r²SCAN ΔSCF predicts that the P_N–Be_Ga center in GaN (gallium nitride) (charge +1, atom: Be with 3 N at 1.68 to 1.73 Å and 1 P at 2.14 Å, part of the defect) (remark: such values missed their lab check, which had only other elements) has a Be 1s core-level binding energy shift relative to substitutional Be on the Ga site in charge state -1 of 0.68 eV.

PBEsol ΔSCF on r²SCAN geometries gives the Sn_Ga–Be_Ga center in monoclinic gallium oxide (charge 0, on the Ga site with 4 O at 1.84 to 1.87 Å and the Ga site with 6 O at 1.94 to 2.08 Å, atom: Be with 4 O at 1.62 to 1.91 Å, part of the defect) (remark: such values missed their lab check, which had only other elements) a Be 1s core-level binding energy shift relative to substitutional Be on the Ga site in charge state -1 of 0.32 eV.

PBEsol ΔSCF on r²SCAN geometries predicts that the S_As–Be_Ga center in CuAu-I ordered As₂GaIn (In and Ga in alternate (001) planes (the real alloy is mostly random), charge 0, atom: Be with 1 S at 2.31 Å and 3 As at 2.31 to 2.32 Å, part of the defect) (remark: such values missed their lab check, which had only other elements; one k-point can split like atoms by about 0.3 eV) has a Be 1s core-level binding energy shift relative to substitutional Be on the Ga site in charge state -1 of 0.72 eV.

HSE06 ΔSCF on r²SCAN geometries gives the Be_C–B_C center in cubic diamond (carbon) (charge -1, atom: Be with 3 C at 1.60 Å and 1 B at 2.02 Å, part of the defect) (remark: such values missed their lab check, which had only other elements; one k-point can split like atoms by about 0.3 eV) a Be 1s core-level binding energy shift relative to substitutional Be on the C site in charge state -2 of 3.15 eV.